Within optB88-vdW//rev-vdW-DF2, the O-transfer step from adsorbed MoOBr4 to the Mo(321) surface, MoOBr4* → MoBr4* + O* (remark: the same calculation in rev-vdW-DF2 missed its lab check; only an estimate, as no saddle converged; further bonds break past the saddle) is found to have an Ea from the adsorbed reactant of 0.22 eV and a transition-state energy referenced to the vapour-phase reactant of -6.29 eV. Within r2SCAN with HSE06 band edges, B on Si's site in β-MoSi2 [P6222] (in the growth that favours it most, with chemical potentials relative to the elements of -0.05 eV for B and -0.03 eV for Si) (remark: an unsure finite-size correction; not checked against measurements) is found to have a formation energy (charge -1, Fermi level at VBM) of 1.30 eV and a defect formation energy at mid-gap of 1.03 eV.